Simulation summary

Task: estimate the r²SCAN result for monoclinic Hg$_2$Mo$_2$TeO$_9$ (#14).
Answer: calculated E$_g$^dir 2.33 eV and calculated E$_g$ (with SOC) 2.27 eV

Q: What does HSE06 give for BaSF6 (C2)?
A: The calculated E$_g$^dir is 6.22 eV and the calculated E$_g$ (with SOC) is 6.05 eV.

Task: estimate the HSE06 result for monoclinic Rb$_2$NaBO$_3$ (#5).
Answer: calculated E$_g$^dir 4.47 eV and calculated E$_g$ (with SOC) 4.39 eV

Task: estimate the r2SCAN+U result for Ba2AcNpO6 (P21/c).
Answer: calculated E$_g$^dir 1.84 eV and calculated E$_g$ (with SOC) 1.62 eV

Task: estimate the HSE06 result for Ge7Si9 (Pm).
Answer: calculated E$_g$^dir 1.15 eV and calculated E$_g$ (with SOC) 0.95 eV

Q: What does HSE06 give for trigonal Mn$_2$Ga$_2$Se$_5$ (#164)?
A: The calculated E$_g$^dir is 1.01 eV.

Task: estimate the HSE06 result for monoclinic C$_{12}$H$_{12}$Br$_4$N$_2$O$_4$ (#15).
Answer: calculated E$_g$^dir 4.63 eV and calculated E$_g$ (with SOC) 4.52 eV

Task: estimate the HSE06 result for tetragonal ordered SrZr$_{0.5}$Ti$_{0.5}$O$_3$ (#99).
Answer: calculated E$_g$^dir 3.89 eV and calculated E$_g$ (with SOC) 3.46 eV

Q: What does HSE06 give for Li4AgCrCl8 (Cmmm)?
A: The calculated E$_g$^dir is 3.01 eV.

Task: estimate the r2SCAN+rVV10 result for monoclinic BaPbSn$_2$Se$_4$ (#10).
Answer: calculated E$_g$^dir 0.55 eV and calculated E$_g$ (with SOC) 0.14 eV

Task: estimate the HSE06 result for orthorhombic ordered K$_2$AuSb$_{0.5}$As$_{0.5}$ (#38).
Answer: calculated E$_g$^dir 1.58 eV, calculated E$_g$ (with SOC) 1.42 eV and calculated minimum direct band gap with spin-orbit coupling 1.49 eV

Q: What does HSE06 give for trigonal AcFeTeO$_6$ (#163)?
A: The calculated E$_g$^dir is 3.82 eV and the calculated E$_g$ (with SOC) is 3.73 eV.